Computed values

1. Al₂Ta₃C₂ in R-3m: DFT (r2SCAN) magnetic moment per atom 0.00 Bohr magnetons per atom
2. MoAlZnO₄ in P-4m2: DFT (r2SCAN) magnetic moment per atom 0.00 Bohr magnetons per atom
3. Ca6FeCr5O24 in I-4m2: r2SCAN+U (remark: the magnetic order is undecided) magnetic moment per atom 0.06 Bohr magnetons per atom
4. ZnBeSi₂As₄ in P222₁: DFT (r2SCAN) magnetic moment per atom 0.00 Bohr magnetons per atom
5. Sn₂Hf₄N₃ in P-3m1: DFT (r2SCAN) magnetic moment per atom 0.00 Bohr magnetons per atom
6. BeNiCoSi in P2₁: DFT (r2SCAN) magnetic moment per atom 0.26 Bohr magnetons per atom
7. IrLiSi₂ in Cmcm: DFT (r2SCAN) magnetic moment per atom 0.00 Bohr magnetons per atom
8. ordered Ba₀.₅Sr₀.₅ThSc₂PtGeN in P4/nmm: DFT (r2SCAN) magnetic moment per atom 0.00 Bohr magnetons per atom
9. Bi₃SbS₆ in Cm: r2SCAN+D4 magnetic moment per atom 0.00 Bohr magnetons per atom
10. TaMo13As in P4/nmm: DFT (r2SCAN) magnetic moment per atom 0.00 Bohr magnetons per atom
11. BiSnPt₆ in P4mm: DFT (r2SCAN) magnetic moment per atom 0.00 Bohr magnetons per atom
12. Ni12Ge3Te2 in I4mm: r2SCAN+rVV10 magnetic moment per atom 0.00 Bohr magnetons per atom
13. Pt₃Ni₅ in P2/m: DFT (r2SCAN) magnetic moment per atom 0.66 Bohr magnetons per atom
14. LuB₂C₂ in P4/mbm: DFT (r2SCAN) magnetic moment per atom 0.00 Bohr magnetons per atom
15. Ni₄La₃Ca in P3m1: DFT (r2SCAN) (remark: the magnetic order is undecided) magnetic moment per atom 0.06 Bohr magnetons per atom
16. SbPS₃ in P2₁/c: r2SCAN+rVV10 magnetic moment per atom 0.00 Bohr magnetons per atom